{"formula": "α-Al2O3", "sg": "R-3c", "case": "Cl on O's site next to N on O's site, charge +1, spin 1/2, about C1 symmetry, nucleus: Al with 5 O at 1.85 to 2.00 Å and 1 N at 1.91 Å, 1.91 Å from the atom with the most spin", "xc": "HSE06 hybrid DFT", "remark": "the isotropic part lacks core polarization", "²⁷Al principal hyperfine constant Aii (smallest in magnitude) [MHz]": -18.4, "intermediate-magnitude principal value of the ²⁷Al hyperfine tensor [MHz]": -23.7, "principal ²⁷Al hyperfine coupling of largest magnitude [MHz]": -24.0}
{"formula": "wurtzite AlN", "sg": "P63mc", "case": "Ta on Al's site, charge -1, spin 3/2, about Cs symmetry, nucleus: Al with 4 N at 1.82 to 1.90 Å, 3.21 Å from the atom with the most spin, mean of 2 alike", "xc": "HSE06 hybrid DFT", "remark": "sensitive to the k-mesh; the isotropic part lacks core polarization", "²⁷Al principal hyperfine constant Aii (smallest in magnitude) [MHz]": 19.0, "intermediate-magnitude principal value of the ²⁷Al hyperfine tensor [MHz]": 19.4, "principal ²⁷Al hyperfine coupling of largest magnitude [MHz]": 22.2}